r2SCAN run on intermetallic Lu2NiZn (space group No. 225) finished: bandwidth of hyperbolic dispersion = 0.00 eV, CIE 1976 a,b chroma = 8, L* = 67, CIELAB red–green component = 4, b* value = -7, minimum plasma frequency over polarization directions = 4.75 eV
r2SCAN+rVV10 run on Zr3Pt (space group Pm-3n) finished: bandwidth of hyperbolic dispersion = 0.00 eV, CIE 1976 a,b chroma = 6, L* = 86, CIELAB red–green component = -4, b* value = 4, minimum plasma frequency over polarization directions = 3.91 eV
r2SCAN+rVV10 run on CaSbTe2 (space group No. 123) finished: bandwidth of hyperbolic dispersion = 0.00 eV, CIE 1976 a,b chroma = 13, L* = 81, CIELAB red–green component = -1, b* value = 12, minimum plasma frequency over polarization directions = 6.78 eV
r2SCAN run on MAX-phase Ti2AlN finished: bandwidth of hyperbolic dispersion = 0.00 eV, CIE 1976 a,b chroma = 6, L* = 74, CIELAB red–green component = -3, b* value = -5, minimum plasma frequency over polarization directions = 3.43 eV